free-standing (110)-oriented film of polar orthorhombic HfO2 (Pmn21, 5 cation layers thick), indexed in a 3.4 × 5.1 × 3.8 Å basis, double-sided replacement of oxygen with NH, 2 per side per 47 Å² cell / LDA on r2SCAN+rVV10 geometries (remark: not checked against measurements; sensitive to the arrangement of H) / magnitude of the difference between its faces' vacuum levels: 0.01 eV